{"formula": "BaAlGe", "sg": "P-6m2", "xc": "PBEsol+D3(BJ)", "lowest optical phonon frequency at Γ (imaginary shown as negative) [cm-1]": 62.66}
{"formula": "In3Al2As2Sb3", "sg": "R3m", "xc": "PET-OMAD-S (machine-learned potential)", "lowest optical phonon frequency at Γ (imaginary shown as negative) [cm-1]": 27.73}
{"formula": "InGaPSb", "sg": "Pmm2", "case": "-2.4% biaxial strain in the (100) plane", "xc": "DFT-PBE", "lowest optical phonon frequency at Γ (imaginary shown as negative) [cm-1]": 48.52}
{"formula": "LaNi2", "sg": "P6/mmm", "xc": "DFT-PBEsol", "lowest optical phonon frequency at Γ (imaginary shown as negative) [cm-1]": 105.2}
{"formula": "Ba4Zr3SnO12", "sg": "P4/mmm", "case": "+2% biaxial strain in the (001) plane", "xc": "DFT-PBEsol", "lowest optical phonon frequency at Γ (imaginary shown as negative) [cm-1]": 49.26}
{"formula": "bismuth antimonide (BiSb)", "sg": "R3m", "case": "+4.5% biaxial strain in the (11-20) plane, other dimensions held", "xc": "PET-OMat-S (machine-learned potential)", "lowest optical phonon frequency at Γ (imaginary shown as negative) [cm-1]": 100.8}
{"formula": "Ba2Au3Sb3O8", "sg": "R32", "xc": "MACE-MPA-0 (machine-learned potential)", "lowest optical phonon frequency at Γ (imaginary shown as negative) [cm-1]": -190.4}
{"formula": "delta′-NbN", "sg": "P63/mmc", "case": "-1% biaxial strain in the (10-10) plane", "xc": "DFT-PBEsol", "lowest optical phonon frequency at Γ (imaginary shown as negative) [cm-1]": 178.1}
{"formula": "ScGaAl2N4", "sg": "Pm", "case": "+2.25% uniaxial strain along [010], other dimensions held", "xc": "DFT-PBEsol", "lowest optical phonon frequency at Γ (imaginary shown as negative) [cm-1]": 152.4, "mean high-frequency relative permittivity": 5.610, "isotropically averaged refractive index n(λ → ∞)": 2.369}
{"formula": "ordered Ga0.75Al0.25As", "sg": "Pmm2", "case": "+1% biaxial strain in the (100) plane", "xc": "DFT-PBEsol", "lowest optical phonon frequency at Γ (imaginary shown as negative) [cm-1]": 71.47}
{"formula": "PdCoOSe", "sg": "R3m", "xc": "DFT-PBEsol", "lowest optical phonon frequency at Γ (imaginary shown as negative) [cm-1]": 99.17}
{"formula": "wurtzite gallium(III) arsenide", "xc": "DFT-PBEsol", "lowest optical phonon frequency at Γ (imaginary shown as negative) [cm-1]": 52.91}
{"formula": "Fe5W3", "sg": "Im-3m", "xc": "EAM (force field)", "lowest optical phonon frequency at Γ (imaginary shown as negative) [cm-1]": 104.1}
{"formula": "Zr3GeSi2N8", "sg": "Pm", "xc": "PET-OMAD-S (machine-learned potential)", "lowest optical phonon frequency at Γ (imaginary shown as negative) [cm-1]": 54.74}
{"formula": "BaSrSnTiO6", "sg": "Pmm2", "xc": "SevenNet-l3i5 (machine-learned potential)", "lowest optical phonon frequency at Γ (imaginary shown as negative) [cm-1]": 72.24}
{"formula": "ordered Hf0.5Zr0.5O2", "sg": "Pc", "xc": "DFT-PBEsol", "lowest optical phonon frequency at Γ (imaginary shown as negative) [cm-1]": 125.8}